Ag₃Cu₄ intermetallic (space group I4/mmm), biaxially strained by -1% in the (001) plane | DFT (PBEsol) | density of states within about 0.2 eV of the Fermi level 0.292 states/eV per atom | energy relative to the unstrained cell 0.410 meV/atom | mean in-plane stress, positive in tension -0.360 GPa
zinc copper aluminum oxide ZnCuAl₄O₈ (space group F4̄3m), at p = 2 GPa | PBEsol+U | density of states within about 0.4 eV of the Fermi level 0.208 states/eV per atom | spin polarisation near the Fermi level -95.41 % | largest spin moment on one atom 0.549 μB
NaHSe (space group C2/m) | HSE06+BSE | median energy of the optical transitions 5.257 eV
CdZn2BiSb (space group P-3m1), -1.5% biaxial strain in the (0001) plane | r2SCAN meta-GGA | volume 24.6 Å³/atom